Computed values

CoTe₅Zn₃ (P2₁)
functional: r2SCAN+rVV10
remark: the magnetic order is undecided
largest atom-resolved magnetic moment: 1.20 Bohr magnetons
magnetic polarization J: 0.05 T
absolute DOS spin polarization at E_F: 80 %
energy gain of the FM state over the most stable alternative spin configuration: 0.0 meV per magnetic atom